Simulation summary

formula, symmetry, functional, remark, conduction-band effective mass [mₑ]
ordered NaInSe0.5S1.5, Cm, PBEsol, doubtful, 0.38